Calculated properties

We ran HSE06 ΔSCF on r²SCAN+rVV10 geometries on a C atom (in a molecule with no bond to the surface; bonded to 3 H and N; one of 2 alike) of intact adsorbed Me2NNH2 on α-cristobalite SiO2(101) with 4.9 Q³ silanols/nm² (coverage 0.61 × 10¹⁴ cm⁻²) (remark: not checked against measurements) and found that its core-level C 1s binding-energy shift (relative to C bonded to 3 H and N in gaseous Me2NNH2, a mean over 2 such atoms) is 0.56 eV. When a C atom (in C5HF6O2; bonded to H and 2 C) of reacted hexafluoroacetylacetone (enol) (split into C5HF6O2 (on Hf) and H (on O)) on hydroxylated monoclinic HfO2(-111) slab carrying 2.3 terminal OH groups, 2.3 bridging OH groups and 2.3 H2O molecules per square nanometer of surface (coverage 0.76 × 10¹⁴ cm⁻²) is calculated with r²SCAN ΔSCF on r²SCAN+rVV10 geometries (remark: not checked against measurements; other products may be lower), the chemical shift ΔE_b of the C 1s binding energy relative to the C site bonded to H and 2 C in gas-phase hfacH is -2.01 eV, the initial-state part of the C 1s shift (relative to C bonded to H and 2 C in gaseous Hhfac) is -0.81 eV and the final-state (screening) part of the C 1s shift (relative to C bonded to H and 2 C in gaseous Hhfac) is -1.20 eV. We ran HSE06 ΔSCF on r²SCAN+rVV10 geometries on a C atom (in C9H24HfN3; bonded to 3 H, N and Hf) of the adsorbed product of the step Hf(NEtMe)4 → Hf(NEtMe)3* + NEtMe* on pristine (0001) facet of β-phase Si3N4 (coverage 0.67 × 10¹⁴ cm⁻²) (remark: not checked against measurements; the surface is metastable, as it has a lower form; the product may have lower forms) and found that its core-level C 1s binding-energy shift relative to C bonded to 3 H and N in gaseous Hf(NEtMe)4, a mean over 4 such atoms is 1.95 eV. We ran r²SCAN ΔSCF on r²SCAN+rVV10 geometries on a C atom (in C6H6N; bonded to H and 2 C, and to 2 Mo of the surface; one of 2 alike) of the adsorbed product of the step aniline → NHPh* + H* (aniline dissociates at a bond to H) on adsorbate-free Mo (110) facet (coverage 0.89 × 10¹⁴ cm⁻²) (remark: not checked against measurements; the product may have lower forms) and found that its core-level C 1s binding-energy shift (relative to C bonded to H and 2 C in gaseous aniline, C-C 1.39 to 1.40 Å, after adding the adsorbate-free surface's work function) is -0.64 eV, its initial-state part of the C 1s shift (relative to C bonded to H and 2 C in gaseous aniline, C-C 1.39 to 1.40 Å, after adding the adsorbate-free surface's work function) is 2.15 eV and its final-state (screening) part of the C 1s shift (relative to C bonded to H and 2 C in gaseous aniline, C-C 1.39 to 1.40 Å, after adding the adsorbate-free surface's work function) is -2.79 eV. When a C atom (in a molecule with no bond to the surface; bonded to H and 2 N; C-N 1.33 to 1.35 Å) of intact adsorbed 1,2,4-triazole on hydroxylated α-Al2O3(0001) slab carrying 15.3 bridging OH groups per square nanometer of surface (coverage 0.73 × 10¹⁴ cm⁻²) is calculated with HSE06 ΔSCF on r²SCAN+rVV10 geometries (remark: not checked against measurements), the core-level C 1s binding-energy shift (relative to C bonded to H and 2 N in gaseous triazole, 1.32 and 1.36 Å from its heavy neighbours) is -1.28 eV.